1. H-passivated Si(100)-2×1 with each dimer atom bonded to one H, tricarbonyl(2,3-dimethylbutadiene)ruthenium adsorbed, 1.18 nm² cell: r²SCAN+rVV10 shortest adsorbate–surface Ru–H distance (Ru of the adsorbate, H of the surface) 3.14 angstrom
2. a-Si3N4 surface bearing 4.3 NH2 groups and 4.3 NH groups per nm², bis(ethylcyclopentadienyl)ruthenium adsorbed on a full inhibitor layer of butanal (bound by butanal → C4H8O*; 0.9 per nm²), 1.16 nm² cell: r²SCAN+rVV10 (remark: one patch of a glass that a learned potential made; the slab has a lower form) shortest adsorbate–surface Ru–H distance (Ru of the adsorbate, H of the surface) 2.97 angstrom, precursor Ru height relative to the top of the undisturbed layer (highest heavy atom) -1.7 angstrom, net Bader charge on the adsorbed molecule 0.01 e